Calculated properties

## cubic Rh [#225], adsorbed atomic N on the (111) surface, unreconstructed, with the B step (close-packed, with a triangular microfacet), on the vicinal (332) surface with terraces 12.3 Å wide, one N per 8.0 Å of step, with N at the step, in an hcp hollow, bonded to 1 Rh of the step's edge and 2 Rh of the terrace
RPBE on rescaled PBEsol geometries results
remark: not checked against measurements; a single point with large forces left, so relaxing it would change the energy
ΔE vs. lowest-energy terrace site: 0.10 eV